{"compound": "rhombohedral sodium bismuthate(V) (NaBiO3)", "space_group": "R3c", "system": "species: O2", "method": "DFT-r2SCAN", "energy to give off O2 [eV per molecule]": 0.46, "mass that the first step gives off as O2 [%]": 2.9}